Computed values

r2SCAN+U predicts that rhombohedral TiNiBi₂O₆ (space group R3) has an electron eff. mass (ab plane) of 1.6 m0 and a me*[001] of 0.80 m0.
r2SCAN+rVV10 gives C9H9N3O2 (space group P-1) a conduction-band effective mass at 14° from the normal to the (001) plane of 1.3 m0 and an effective electron mass at 2° to the [11̄0] direction of 6.2 m0.
r2SCAN+rVV10 predicts that C5H7O2Tl (space group Iba2) has an electron effective mass along the a axis of 0.70 m0 and a me*[001] of 2.3 m0.
r2SCAN+U predicts that CdNi(TeO3)2 (space group P1) has an effective electron mass at 17° to the [011̄] direction of 1.6 m0, a conduction-band effective mass at 4° from the a axis of 2.3 m0 and a conduction-band effective mass at 18° from the normal to the (001) plane of 3.8 m0.
r2SCAN+rVV10 gives rhombohedral ULa₃Cs₄Se₈ (space group R3̄m) an electron eff. mass (ab plane) of 0.57 m0 and a me*[001] of 0.64 m0.
r2SCAN+U predicts that delafossite cuprous chromite has an electron eff. mass (ab plane) of 1.0 m0 and a me*[001] of 0.93 m0.
r2SCAN+rVV10 gives monoclinic VSe₄Br (space group C2/c) an electron m* at 3° relative to the c axis of 0.83 m0, an effective electron mass in the b direction of 5.0 m0 and an electron mass in a direction 3° away from the perpendicular to the b–c plane of 8.6 m0.
r²SCAN predicts that monoclinic ZnTa₂O₆ (zinc tantalate) (space group C2/m) has an effective electron mass in the b direction of 1.4 m0, an electron mass in a direction 2° away from the perpendicular to the b–c plane of 2.1 m0 and an electron m* at 2° relative to the c axis of 3.4 m0.
r²SCAN gives trigonal CuKRbF₆ (space group P312) an electron eff. mass (ab plane) of 50 m0 and a me*[001] of 29 m0.
r2SCAN+U predicts that BiCoSeO6 (space group P-31c) has an electron eff. mass (ab plane) of 1.1 m0 and a me*[001] of 0.77 m0.
r²SCAN gives monoclinic PaCrSe₄ (space group C2/c) an effective electron mass at 14° to the [101] direction of 0.95 m0, an effective electron mass at 3° to the [101̄] direction of 2.1 m0 and an effective electron mass in the b direction of 5.1 m0.
r2SCAN+U gives trigonal V₂Sc₄O₉ (space group P3̄c1) an electron eff. mass (ab plane) of 5.3 m0 and a me*[001] of 11 m0.
r²SCAN predicts that rhombohedral GaInNa₂F₆ (space group R3) has an electron eff. mass (ab plane) of 0.92 m0 and a me*[001] of 0.63 m0.
r²SCAN predicts that trigonal KScS₂O₈ (space group P3̄m1) has an electron eff. mass (ab plane) of 1.1 m0 and a me*[001] of 11 m0.
r²SCAN predicts that tetragonal Zn₂MgSrO₄ (space group I4̄2m) has an electron eff. mass (ab plane) of 0.28 m0 and a me*[001] of 0.31 m0.
r2SCAN+rVV10 gives trigonal Ca₅O₆H₂ (space group P3̄m1) an electron eff. mass (ab plane) of 0.65 m0 and a me*[001] of 2.8 m0.